| Crystal | Symmetry | Case | Functional | Remark | Result |
|---|---|---|---|---|---|
| Ti4Ge3O | Cmmm | - | HSE12s | - | volume 15.4 Å³ per atom |
| MgZnMo<sub>2</sub>O<sub>8</sub> | P2, monoclinic | +0.75% shear strain between [010] and [001] | mBJ | - | calculated min. direct gap 3.092 eV |
| MoVTe<sub>4</sub> | P-3m1, trigonal | -1% biaxial strain in the (0001) plane | HSE06 | - | largest single-site spin moment (m<sub>max</sub>) 1.423 μ_B |
| C<sub>18</sub>H<sub>12</sub>N<sub>4</sub> | P-1, triclinic | at 0.5 GPa | SCC-DFTB+LJ (tight binding) | doubtful | conduction-band effective mass 3.94 m₀ |